Calculated properties

bare Pd(111) surface, reaction WF6 → WF5* + F* (dissociative adsorption), 1.05 nm² surface cell by r2SCAN+rVV10 (remark: this method missed its lab check on barriers; r2SCAN+rVV10's magnetism here may be an artefact) -> Ea (relative to the adsorbed state) 0.98 eV, apparent activation energy (TS relative to the separated reactants) 0.41 eV, reverse barrier 0.27 eV, Ea,overall (largest energy increase from any state to a later one) 0.98 eV
2H-AlN, native Al interstitial, spin magnetic moments of 1 and 0 μB in charge states 0 and -1, respectively, metastable in charge state 0 by r2SCAN (remark: such values missed their lab check) -> full width at half maximum of the emission band at 0 K for hole capture at charge -1 0.40 eV
clean (110) facet of RuAl, ordered monolayer of the amine C12H27N (R-NH2 → RNH2*, R = dodecyl), 3.19 × 10¹⁴ molecules/cm², 2 per cell by optB88-vdW on rev-vdW-DF2 geometries (remark: not checked against measurements; r2SCAN+rVV10's magnetism here may be an artefact) -> energy change per molecule on reaction of the gas with the uncoated surface (negative if energy is released) -2.41 eV
RhSi (space group Pnma, #62), vacancy-mediated Cd diffusion, Si-substitutional, in a pair with V_Si, axes chosen so that c > a > b by RPBE on r2SCAN geometries (remark: the same calculation in r2SCAN missed its lab check) -> diffusion activation energy at constant vacancy concentration 0.65 eV
a-Ga-Zn-O (cation ratio Ga:Zn = 2:1), O atom (bonded to 3 Ga; 3.38 Å from the defect) at interstitial H (charge +1; as a hydroxyl; nearest metals Zn at 2.3 Å, Ga at 2.4 Å, Zn at 2.8 Å, Ga at 3.0 Å and Ga at 3.1 Å) by LAK on r2SCAN geometries (remark: such values missed their lab check; a learned potential made the glass) -> ¹⁷O NMR quadrupolar coupling parameter C_Q 5.96 MHz
rearranged form of amorphous Al2O3 with F, then modified (O replaced by 2 F: 1.8 per nm²), recoil ejection of AlF from the surface, kick along the outward normal to the group AlF as a whole, which has 1 Al-O and 3 Al-F bonds to the surface and whose Al lies 1.46 Å below the highest atom, 1.11 nm² cell at 0 K by r2SCAN (remark: a learned potential made the glass) -> mean partial charge from Bader analysis on the oxygen attached to it before momentum transfer -1.62 e
C2H2 adsorbed on Rh(100) by detailed balance with unit sticking on rev-vdW-DF2 (remark: this method missed its lab check on binding energies) -> log10 of the desorption rate constant in s⁻¹ at 200 °C -18.3, log10 of the desorption rate constant in s⁻¹ at 300 °C -12.1, log10 of the desorption rate constant in s⁻¹ at 400 °C -7.8
hydroxyl-terminated bixbyite In2O3(111) with 3.4 bridging OH groups per square nanometer, O atom (in HO2; bonded to O, and to 2 In of the surface) of the adsorbed product of the step OH* + H2O2 → OOH* + H2O, 0.56 nm⁻² coverage by r2SCAN on r2SCAN+rVV10 geometries (remark: the product may have lower forms) -> net Bader charge of the oxygen atom in the ground state -0.62 e
Sn_5 adsorbed on C54-phase TiSi2(001), clean surface, lowest-lying isomer found, unreacted with the support by PBEsol (remark: the same calculation in r2SCAN+rVV10 missed its lab check; rests on an intact structure that is metastable against reacting with the surface; the thin slab distorts; the surface is metastable, as it has a lower form) -> island binding energy per atom with respect to well-separated adatoms (> 0 if bound) -0.05 eV, reaction energy for cluster(N) → cluster(N−1) + isolated adatom, all adsorbed -0.01 eV, energy to split into supported clusters of 3 and 2 atoms 0.02 eV
SiO2(101) (α-cristobalite, 4.9 single silanols/nm²), band of the bend of OH bonded to Si (mixed with the Si-O stretch of OH bonded to Si; motion of the slab's own bonds; the higher in wavenumber of 2 such; one mode per cell) at the reacting site before the step O-SiMe3* + [AlMe2(OiPr)]2 → O-Al2Me3(OiPr)2* + SiMe4 (earlier: SiMe3(NMe2) binds at O-H and loses NMe2 as HNMe2), cell area 1.6 nm² by r2SCAN+rVV10 (remark: such values missed their lab check in r2SCAN+rVV10) -> harmonic frequency 966 cm^-1
amorphous In-Zn oxide (In:Zn = 1:5), O atom (bonded to 1 In and 3 Zn; 3.03 Å from the defect) at an O vacancy (charge 0; the missing O was bonded to 2 In and 2 Zn; nearest metals In at 1.2 Å, Zn at 2.0 Å, In at 2.5 Å, Zn at 2.7 Å and Zn at 3.6 Å) by r2SCAN (remark: such values missed their lab check; a learned potential made the glass) -> ¹⁷O NMR quadrupolar coupling parameter C_Q 2.08 MHz, electric field gradient asymmetry parameter 0.31
an As vacancy near the interface of Al2O3 on In-terminated InAs(001), 2.0 Å into the InAs from interface 1, the upper cation-terminated (001) face of InAs against Al2O3 by HISS (remark: one site in one model; one charge is only metastable; includes a wider rearrangement of the stack; the same calculation in HSE06 missed its lab check) -> thermodynamic charge transition level ε(-2/-3) referenced to the InAs valence band maximum 1.35 eV
Rh in place of one Si atom 1.9 Å below the Si-terminated TaSi2(10-12) surface by r2SCAN+rVV10 on rescaled rev-vdW-DF2 geometries (remark: the same calculation in rev-vdW-DF2 missed its lab check on pure metals) -> ΔE_sub (Rh from Rh(s), Si to Si(s)) 0.83 eV, segregation energy E_seg with respect to the same type of site at a depth of 4.2 Å (negative if this site is favoured) -0.43 eV
wurtzite ZnO with substitutional Na on 8.33% of cations, charge-compensated by O vacancies on 4.17% of the O sublattice, cell and ions relaxed to zero stress, single Zn44Na4O46 SQS cell by LDA (remark: not checked against measurements) -> ε⊥(0) relative to c at fixed strain 9.19, c-axis static dielectric constant, strain-clamped 9.89
Ca and Ti co-doped wurtzite AlN (8.33% and 8.33% of cation sites, respectively), film orientation (0001), +1% biaxial strain, single quasi-random Al40Ca4Ti4N48 supercell, lowest unconstrained path located for switching 48 formula units by r2SCAN+rVV10 (remark: not checked against measurements) -> transition-state energy for polarization switching, relative to the initial polar state 69.8 meV per formula unit
interstitial H near the SiO2/Si(001) interface, site in a-SiO2 at 2.7 Å from interface no. 1, bound to 1 O in the +1 state and to 1 Si in the -1 state by r2SCAN (remark: one site in one model; its depth differs with its charge; the same calculation in HSE06 missed its lab check) -> E(+1/-1) − EV, with EV of Si 0.67 eV
rhombohedral LaAlO3 (space group R-3c), Hf on Al's site next to interstitial H, charge 0, C1 symmetry, local vibrational mode: the 3rd highest of 3 found about its light atoms by r2SCAN -> harmonic vibrational frequency 1224 cm^-1, harmonic wavenumber with deuterium substituted for the hydrogen atom of the defect 895 cm^-1
chlorinated monoclinic HfO2(-111) surface at a Cl coverage of 9.2 nm⁻², ligand transfer Cl* + HI → I* + HCl, which hands I to a top Hf atom (originally bonded to 4 O and 3 Cl), 1.31 nm² surface cell by r2SCAN+rVV10 (remark: includes the strain of a crowded layer; the saddle may be that of another motion) -> r(I-Hf) at the TS, bond formed 3.03 Å, r(H-Cl) at the TS, bond formed 1.29 Å, r(H-I) at the TS, bond broken 4.24 Å, lower limit of the imaginary vibrational frequency at the transition state 286 cm^-1
monoclinic ZrO2 (space group P2_1/c, #14), H in an interstitial position adjacent to a substitutional Si impurity at the Zr site, charge 0, spin 1/2, about C1 symmetry, nucleus: O with 1 Si at 1.63 Å and 2 Zr at 2.13 to 2.24 Å, 1.63 Å from the atom with the most spin by HSE06 (remark: this charge is never the stable one) -> ¹⁷O principal hyperfine coupling constant (smallest in magnitude) -36.4 MHz, principal component of A(¹⁷O) with the second-largest magnitude -37.6 MHz, oxygen-17 hyperfine interaction tensor eigenvalue farthest from zero -63.1 MHz, core spin-polarisation contribution to A_iso(¹⁷O) 5.90 MHz
interstitial W in organosilicate glass (SiCOH) with a methyl-to-Si ratio of 1, cell average, taking the minimum-energy configuration from each cell by r2SCAN+rVV10 on r2SCAN geometries (remark: not checked against measurements; the glass is a bond-switching model) -> transition level ε(+2/+1) measured from the VBM 0.96 eV, transition level ε(+1/0) measured from the VBM 2.33 eV
H2O2-induced oxidation in water of the Ga–P linkage in a Ga(OH)2(H2O)–PH2 cluster representing GaP, 6 extra explicit H2O, [etchant] = 1 M, multistep oxidation pathway by r2SCAN-D4/SMD//B3LYP-D4 (remark: this method missed its lab check; the metal has fewer neighbors than in many solids, so may react far more easily than its film; the metal may hold too few waters; ωB97M-V's barriers on metals are below measured ones) -> ΔG‡(25 °C, largest rise from reactants or any earlier minimum) 58.0 kJ/mol, common logarithm of the transition-state theory (TST) rate per bond per second in 1 molar etchant at 25 °C 2.6
amorphous Ga-Zn oxide (Ga:Zn = 1:1), Ga atom (bonded to 4 O; 3.80 Å from the defect) at interstitial H (charge +1; as a hydroxyl; nearest metals Zn at 2.3 Å, Zn at 2.4 Å, Zn at 2.4 Å, Zn at 2.6 Å and Ga at 3.6 Å) by r2SCAN (remark: such values missed their lab check; a learned potential made the glass; the sign means little, as η is near 1) -> C_Q (e²qQ/h) of ⁷¹Ga 12.9 MHz, electric field gradient asymmetry parameter 0.96
GaN:In (P6₃mc) with [In] = 6.1×10²⁰ cm⁻³ (1.39% of Ga sites), periodically repeated neutral dopants, lattice constants fixed at the undoped r2SCAN values, no SOC by r2SCAN (remark: not checked against measurements) -> electron–dopant scattering potential (rms matrix element × cell volume) for states 0.40 Å⁻¹ apart and 0.65 eV from the band edge 42 eV Å³
Sn substituted at the Ti position in non-crystalline Ti38B25N37, site-averaged by RPBE on r2SCAN geometries (remark: not checked against measurements; a learned potential made the glass; some hops don't start from their lowest state; some hops differ from the host atom's; sites were chosen for an easy hop of the host's atom) -> binding energy of the solute–V_Ti pair at neighbouring sites (positive = bound) 0.28 eV, relative activation energy for vacancy hopping vs Ti (barrier difference less binding) -1.19 eV
a-In-Ga-O (cation ratio In:Ga = 2:1), Ga atom (bonded to 4 O; 3.67 Å from the defect) at interstitial H (charge -1; as H on metal; nearest metals In at 1.7 Å, In at 2.7 Å, In at 2.9 Å, In at 3.3 Å and In at 3.4 Å) by r2SCAN (remark: such values missed their lab check; a learned potential made the glass; usually not the lowest form at this charge; includes a lasting rearrangement of the glass) -> C_Q (e²qQ/h) of ⁷¹Ga 15.6 MHz, electric field gradient asymmetry parameter 0.37
reaction [TiO(OH)4]²⁻ + C7H6O3 ⇌ [Ti(C7H4O3)(OH)4]²⁻ + H2O in aqueous solution, ligand, in any protonation state: salicylate by PBE0-D3(BJ)/SMD//B3LYP-D4 with 12 explicit outer waters (remark: not checked against measurements, and ωB97M-V/SMD's mean absolute error on binding constants is 2.5 log units) -> common logarithm of the reaction equilibrium constant at 25 °C 10.7
pristine Cu(100), O atom (bonded to C; one of 4 alike) of intact adsorbed Mo(CO)6, 0.99 nm⁻² coverage by r2SCAN ΔSCF on r2SCAN+rVV10 geometries (remark: not checked against measurements; at best metastable, as a reacted form is lower) -> O 1s XPS chemical shift (work function of the adsorbate-free surface added) from O bound to C in gas-phase molybdenum hexacarbonyl -2.45 eV, initial-state part of the O 1s shift (relative to O bonded to C in gaseous hexacarbonylmolybdenum, after adding the adsorbate-free surface's work function) 0.00 eV, final-state (screening) part of the O 1s shift (relative to O bonded to C in gaseous hexacarbonylmolybdenum, after adding the adsorbate-free surface's work function) -2.45 eV
gas-phase dissociation YCl3(SMe2) → YCl2(SMe2) + Cl by CCSD(T)//ωB97X-D3(BJ) (remark: not checked against measurements) -> D_0 5.74 eV
a-In–Ga–Zn–O with cation ratio In:Ga:Zn = 1:1:4, O atom (bonded to 4 Zn; 2.71 Å from the defect) at an O vacancy holding one H (charge -1; as H on metal; the missing O was bonded to 2 Ga and 2 Zn; nearest metals Zn at 1.3 Å, Ga at 1.9 Å, Ga at 2.4 Å, Zn at 2.5 Å and Zn at 2.9 Å) by HSE06 on r2SCAN geometries (remark: such values missed their lab check; a learned potential made the glass; metals trap two of the electrons, and in HSE06 such forms are almost never as stable as charge +1) -> ¹⁷O NMR quadrupolar coupling parameter C_Q 2.41 MHz
Ti(CH3)Cl2 adsorbed on Si/Ti-terminated Ti5Si3(0001) by r2SCAN+rVV10//rev-vdW-DF2 (remark: the same calculation in rev-vdW-DF2 missed its lab check; run without spin, with rev-vdW-DF2's change with spin added; the program warned about an electronic state) -> formation energy ΔEf with respect to solid titanium and gaseous CH4, HCl and H2 -5.18 eV
N_Se-substituted γ-InSe (R3m) at an N fraction of 2% on the Se site, 3.4×10²⁰ cm⁻³, bulk layered crystal, periodic array of neutral dopants, site beside 3 In (in its layer's lower half, along z), at the undoped r2SCAN+rVV10 lattice, a competing form, moved to the site beside 3 In (in its layer's upper half, along z), site symmetry 3m by r2SCAN+rVV10 (remark: not checked against measurements) -> energy with respect to the energetically favoured geometry of site symmetry 3m 0.00 eV, avg. NN bond length at the N atom 2.138 Å, N offset from the regular lattice position 0.68 Å, M_tot per dopant 0.97 μ_B
amorphous In-Zn oxide (In:Zn = 1:3), O atom (neighbours Zn at 1.91 Å (which has 3 O), Zn at 1.98 Å (4 O), Zn at 2.10 Å (4 O), In at 2.36 Å (5 O); 2.61 Å from the defect) at an O vacancy (charge 0; the missing O was bonded to 2 In and 2 Zn; nearest metals Zn at 1.8 Å, In at 2.2 Å, In at 2.2 Å, Zn at 2.4 Å and Zn at 3.1 Å) by r2SCAN ΔSCF (remark: not checked against measurements; a learned potential made the glass; it may ionize in a larger cell) -> O 1s core-level shift (CLS) from the mean O binding energy in the pristine film 0.39 eV